Computed values

Al₄C₅Zr₂ (R3̄m); r²SCAN; magnetic moment 0.00 μ_B/atom
CuO₄Tc (Pna2₁); r2SCAN+U+rVV10; magnetic moment 0.00 μ_B/atom
In₂N₂Zr₃ (P3̄m1); r2SCAN+rVV10; magnetic moment 0.00 μ_B/atom
YHf7S12 (C2/m); r²SCAN; magnetic moment 0.00 μ_B/atom
AuIn₂NaS₄ (I4̄2m); PBEsol; magnetic moment 0.00 μ_B/atom
Ca₇Cu₁₆NiO₃₂ (P2); r2SCAN+U (remark: the magnetic order is undecided); magnetic moment 0.04 μ_B/atom
AgAsS₂ (P1̄); PBEsol; magnetic moment 0.00 μ_B/atom
Zr4TiC5 (C2/m); r²SCAN; magnetic moment 0.00 μ_B/atom
LuZr2As3 (R-3m); r²SCAN; magnetic moment 0.00 μ_B/atom
BeK₂Se₄Sn (I4̄2m); r2SCAN+rVV10; magnetic moment 0.00 μ_B/atom
BaMoO₆RbSc (F4̄3m); r²SCAN; magnetic moment 0.00 μ_B/atom
BiCuO₂ (P2₁/m); r2SCAN+U+rVV10; magnetic moment 0.00 μ_B/atom
Ca₆NaO₈ (P4/nmm); r2SCAN+U (remark: the magnetic order is undecided); magnetic moment 0.07 μ_B/atom
Na₂S₄TiZn (I4̄); r²SCAN; magnetic moment 0.00 μ_B/atom
Mg3GeS4 (Pmmn); HSE06; magnetic moment 0.00 μ_B/atom
Zr2NiPdSn2 (P-4m2); r²SCAN; magnetic moment 0.00 μ_B/atom